DFT results

orthorhombic Pd₆SSe [Amm2], SL with (m, n) = (1, 1) by r²SCAN+SOC => energy of formation -0.2 eV per atom
orthorhombic BaLaLuO₂ [Pmmn], SL with (m, n) = (2, 2) by SOGGA => volume 29 Å³ per atom